DFT results

Task: estimate the r²SCAN + T-matrix and Boltzmann transport result for B incorporated on the Ga sublattice in alpha-gallium sesquioxide in #167 (charge +4, B relaxed off the site, no free-carrier scattering, averaged over directions) (remark: this method missed its lab check on dopants that give free carriers; the defect's scattering is probably a little low; rough, as an atom is too loosely held to be harmonic).
Answer: lattice thermal conductivity at 300 K (1e17 defects/cm³) 16.3 W/(m K), lattice thermal conductivity at 300 K (1e18 defects/cm³) 16.1 W/(m K), lattice thermal conductivity at 300 K (1e19 defects/cm³) 14.6 W/(m K), lattice thermal conductivity at 300 K (1e20 defects/cm³) 9.44 W/(m K) and lattice thermal conductivity at 300 K (1e21 defects/cm³) 3.85 W/(m K)

Task: estimate the HSE06 (partly with r²SCAN force constants) + T-matrix and Boltzmann transport result for Gd incorporated on the In sublattice in zinc-blende indium monoarsenide (neutral, 1e20 defects/cm³) (remark: the same calculation in r2SCAN missed its lab check).
Answer: lattice thermal conductivity at 300 K (free paths limited by boundaries to 20 nm) 2.79 W/(m K), lattice thermal conductivity at 300 K (free paths limited by boundaries to 100 nm) 5.30 W/(m K) and lattice thermal conductivity at 300 K (free paths limited by boundaries to 1000 nm) 9.06 W/(m K)